DFT results

Within DFT-r2SCAN, the (010) surface of FePd5 [Cmmm] is found to have a surface energy of 1.64 J/m2.

The (081) surface of Th5Cu6 [Cmmm] was studied in DFT-r2SCAN, where its work function equals 3.47 eV.

Within r2SCAN+U, triclinic Na5Co3F12 [P-1] is found to have a shear modulus of 24 GPa and a Young's modulus of 63 GPa.

Within r2SCAN+U, Fe2SiO4 [Pnma] is found to have a magnetic moment of 0.00 μB/atom.